DFT results

According to r2SCAN molecular dynamics, one impact of a neutral 25 eV Cl atom on Si(100)-(2×1), with one F on each dimer atom (incident along the normal, aimed at a point 0.1 Å from the highest Si atom, on a line that passes 0.59 Å from F 1.5 Å above the top and 0.10 Å from Si at the top, slab at 0 K, depths below the host's highest atom, negative above it) (remark: one trajectory, not a mean) has a depth of the impinging particle after 34.1 fs of simulation time of -1.63 Å, a depth of the impinging particle after 44.4 fs of simulation time of -1.12 Å, a depth of the impinging particle after 140.9 fs of simulation time of 0.35 Å, a depth of the impinging particle after 251.8 fs of simulation time of -0.74 Å, a depth of the impinging particle after 338 fs of simulation time of -2.22 Å and a depth of the impinging particle after 456.8 fs of simulation time of -1.66 Å.

At the r2SCAN molecular dynamics level, one impact of a neutral 35 eV Ar atom on bare TiN(100) surface (at normal incidence, aim 0.1 Å from the highest Ti, passing 0.10 Å from Ti at depth 0.2 Å and 0.10 Å from N at depth 2.2 Å, slab at T = 0 K, depths relative to the highest host atom (positive below, negative above)) (remark: one trajectory, not a mean) shows a depth of the impinging particle after 1 fs of simulation time of -4.07 Å, a depth of the impinging particle after 6 fs of simulation time of -3.42 Å, a depth of the impinging particle after 11 fs of simulation time of -2.77 Å, a depth of the impinging particle after 16 fs of simulation time of -2.12 Å, a depth of the impinging particle after 21.2 fs of simulation time of -1.48 Å and a depth of the impinging particle after 25.1 fs of simulation time of -1.13 Å.

At the r2SCAN molecular dynamics level, one impact of a neutral 35 eV Ar atom on β-phase Si<sub>3</sub>N<sub>4</sub>(0001), clean and reconstructed (0° off-normal, 0 K slab, initial line of flight 1.78 Å from N (z = 0.8 Å) and 0.46 Å from Si (z = 1.9 Å), depth z positive into the slab from the outermost host atom) (remark: one trajectory, not a mean) shows a depth of the impinging particle after 34.5 fs of simulation time of 0.91 Å, a depth of the impinging particle after 51.3 fs of simulation time of 0.68 Å, a depth of the impinging particle after 68.5 fs of simulation time of 0.19 Å, a depth of the impinging particle after 84.7 fs of simulation time of -0.40 Å, a depth of the impinging particle after 115 fs of simulation time of -1.69 Å and a depth of the impinging particle after 130.1 fs of simulation time of -2.34 Å.

At the r2SCAN molecular dynamics level, one impact of a neutral 25 eV Ar atom on unsupported monolayer h-BN (incident along the normal, aimed at a point 0.1 Å from the middle of the widest gap between the top atoms, on a line that passes 1.35 Å from N at the top and 1.38 Å from B at the top, slab at 0 K, depths below the host's highest atom, negative above it) (remark: one trajectory, not a mean) shows a depth of the impinging particle after 1.2 fs of simulation time of -3.22 Å, a depth of the impinging particle after 7.1 fs of simulation time of -2.57 Å, a depth of the impinging particle after 13 fs of simulation time of -1.93 Å, a depth of the impinging particle after 20.6 fs of simulation time of -1.24 Å, a depth of the impinging particle after 22 fs of simulation time of -1.15 Å and a depth of the impinging particle after 49.1 fs of simulation time of -0.84 Å.